{"formula": "Gd3B2N3", "sg": "Cmmm, No. 65", "xc": "r²SCAN", "bulk modulus [GPa]": 168}
{"formula": "BaAl2TeI6", "sg": "P1, No. 1", "xc": "r2SCAN+rVV10", "bulk modulus [GPa]": 12}
{"formula": "CaSbO2I", "sg": "P21/m, No. 11", "xc": "r2SCAN+rVV10", "bulk modulus [GPa]": 51}
{"formula": "ordered In0.5Ga0.5S", "sg": "Pmn21, No. 31", "xc": "r²SCAN", "bulk modulus [GPa]": 27}
{"formula": "Nb4Ni4Si7", "sg": "I4/mmm, No. 139", "xc": "r²SCAN", "bulk modulus [GPa]": 211}
{"formula": "Dy2OS2", "sg": "P21/c, No. 14", "xc": "r²SCAN", "bulk modulus [GPa]": 100}
{"formula": "Nb2Ni7Ga5", "sg": "P-3m1", "xc": "r²SCAN", "bulk modulus [GPa]": 188}
{"formula": "L10 FePd", "xc": "r²SCAN", "bulk modulus [GPa]": 179}
{"formula": "Rb6CdBr8F32", "sg": "P422", "xc": "r2SCAN+rVV10", "bulk modulus [GPa]": 26}
{"formula": "RbKSiO3", "sg": "P21, No. 4", "xc": "r²SCAN", "bulk modulus [GPa]": 47}
{"formula": "Mn4BeB4", "sg": "Immm, No. 71", "xc": "r²SCAN", "bulk modulus [GPa]": 171}
{"formula": "Zr2Tc", "sg": "I4/mmm, No. 139", "xc": "r²SCAN", "bulk modulus [GPa]": 124}
{"formula": "Si2ON2", "sg": "Cmc21, No. 36", "xc": "r²SCAN", "bulk modulus [GPa]": 136}
{"formula": "CdNiF6", "sg": "P312, No. 149", "xc": "r2SCAN+U", "bulk modulus [GPa]": 63}
{"formula": "CaDyS2", "sg": "Fd-3m, No. 227", "xc": "r²SCAN", "bulk modulus [GPa]": 81}
{"formula": "LiPd2Ga3", "sg": "P-3m1, No. 164", "xc": "r²SCAN", "bulk modulus [GPa]": 112}